First-principles data

We ran r2SCAN+rVV10 on a surface W atom (bonded to 10 W, and to Ta of the adsorbate; level with the adsorbate-free surface's top heavy atom) beside reacted TaCl5 (split into Cl4Ta (on W) and Cl (on W)) on pristine W(110) (θ = 0.88 nm⁻²) (remark: other products may be lower) and found that its shortest bond length W-W is 2.68 Å, its longest bond length W-W is 3.26 Å and its bond length W-Ta (to the adsorbate) is 2.64 Å.